Calculated properties

We ran DFT-HSE06 on a two-dimensional crystal of 1T-chromium ditelluride (P-3m1, no. 164) (2L) and found that its net spin moment is 0.8 μB/atom.

When a (11-20) slab of BaSrNCl (R3m, no. 160) (film 11.8 angstroms in thickness) is calculated with optB88-vdW, the VBM depth below vacuum is 2.7 eV.

When Ni2BiS (Pmma) is calculated with rev-vdW-DF2, the atomic volume is 18 Å³/atom.

We ran TM on Sc5SbSe5 (C2/m) (remark: doubtful: it includes the strain energy of another functional's geometry) and found that its formation energy from the elements is -1.6 eV atom⁻¹.

We ran DFT-r2SCAN on a (10-10) slab of VAl5 (P6_322, no. 182) (film 12.6 angstroms in thickness) (remark: doubtful) and found that its DOS within ~0.2 eV of EF is 0.390 states/eV per atom, its near-EF spin polarization is -1.69 % and its largest atomic spin magnetic moment is 2.508 μ_B.

When Si substituting for N (site 1 of 3) in Ba5CrN5 (C2/m) (1 in 20) is calculated with PET-OMat-S (machine-learned potential), the substitution energy is 2.0 eV.

We ran DFT-PBEsol on the (001) surface of Au2Ga5 (C2/c) (7.4 Å film) and found that its E_vac − EF is 4.4 eV.

When RhPt2Bi4 (C2/m) is calculated with r2SCAN+D3(BJ)-ATM (remark: doubtful: it includes the strain energy of another functional's geometry), the formation energy from the elements is -0.3 eV atom⁻¹.

We ran PET-OMAD-S (machine-learned potential) on Pd incorporated on the Cu sublattice (Pd_Cu) (site 1 of 3) in AgCu3Al6 (P3m1, no. 156) (1 in every 12 substituted) and found that its substitution energy is -1.8 eV.

When a (110) slab of TlCuZrSe3 (Cmcm, no. 63) (film 7.4 angstroms in thickness) is calculated with DFT-PBEsol, the electron affinity χ is 4.1 eV.

We ran DFT-r2SCAN on Hf incorporated on the Ta sublattice (Hf_Ta) in Zr3Ta2C5 (C2/m, no. 12) (1 in every 6 substituted) and found that its substitution energy is -0.7 eV.

When InGa2B2Sb5 (R3m, no. 160) is calculated with DFT-PBEsol, the DOS within ~0.2 eV of EF is 0.126 states/eV per atom.